Calculated properties

With LAK, we obtain for Ge2BiSb3S8 in C222, No. 21 a calculated electronic band gap of 0.00 eV.
Calculations on rutile vanadium(IV) oxide (uniaxial [100] strain of +2%) with DFT (LDA) yield a calculated electronic band gap of 0.00 eV. In the lab, unstrained VO2 (P21/c) shows a band gap of 0.6 eV.